amorphous InGaZnO4, Zn atom (bonded to 5 O; 3.53 Å from the defect) at an O vacancy holding one H (charge -1; as H on metal; the missing O was bonded to 3 In and 1 Ga; nearest metals Ga at 1.5 Å, Zn at 1.9 Å, Ga at 2.2 Å, Zn at 3.2 Å and Ga at 3.3 Å)
functional: r2SCAN
remark: such values missed their lab check; a learned potential made the glass; metals trap two of the electrons, and in HSE06 such forms are almost never as stable as charge +1
quadrupole coupling C_Q of ⁶⁷Zn: 28.4 MHz
field-gradient asymmetry η: 0.75